First-principles data

TaV2Fe9 (space group P4/mmm, no. 123)
functional: DFT (PBE)
formation energy: -0.12 eV per atom

ordered Sc0.6Ga0.4N (space group I4/mmm, no. 139)
functional: LAK
remark: doubtful: it includes the strain energy of another functional's geometry
formation energy: -1.31 eV per atom

BiPTa2O4Se4 (space group Cm, no. 8)
functional: LAK
remark: doubtful: it includes the strain energy of another functional's geometry
formation energy: -1.44 eV per atom

ZrHf2Nb2N5 (space group Imm2, no. 44)
functional: DFT-LDA
remark: doubtful: it includes the strain energy of another functional's geometry
formation energy: -2.08 eV per atom

SrLaCuO4 (space group I4mm)
functional: DFT (r2SCAN)
formation energy: -2.48 eV per atom

ordered Sr0.5Ca0.5TiO3 (space group Imm2, no. 44)
functional: r²SCAN+rVV10
remark: doubtful: it includes the strain energy of another functional's geometry
formation energy: -3.53 eV per atom

CoPtNi2 (space group R3m, no. 160)
functional: PET-OMat-S (machine-learned potential)
formation energy: 0.03 eV per atom

FeCoB2 (space group P21/m)
functional: DFT (r2SCAN)
remark: doubtful: it includes the strain energy of another functional's geometry
formation energy: -0.25 eV per atom

GaB2N2P (space group Imm2, no. 44)
functional: DFT (PBEsol)
formation energy: -0.61 eV per atom

Al3InP4 (space group Amm2), Imm2 order
functional: DFT (PBE)
formation energy: -0.51 eV per atom

ordered InP0.25As0.25Sb0.5 (space group Pm, no. 6)
functional: PBEsol+D3(BJ)
remark: doubtful: it includes the strain energy of another functional's geometry
formation energy: -0.02 eV per atom

ReAg (space group Pm-3m, no. 221)
functional: DFT (PBE)
formation energy: 1.22 eV per atom

TiSiO4 (titanium orthosilicate) (space group I4_1md, no. 109)
functional: DFT (r2SCAN)
remark: doubtful: it includes the strain energy of another functional's geometry
formation energy: -2.96 eV per atom

Ba2SrCaTi4O12 (space group I4/mmm)
functional: SevenNet-0 (machine-learned potential)
formation energy: -3.14 eV per atom

Au3Cu (space group Pm-3m, no. 221)
functional: PET-OMAD-S (machine-learned potential)
formation energy: -0.03 eV per atom
lab value: Au3Cu (phase not stated): formation enthalpy = -16.1 kJ/mol (298 K)

ZrGe (zirconium monogermanide) (space group Cmcm, no. 63)
functional: DFT (PBEsol)
formation energy: -0.62 eV per atom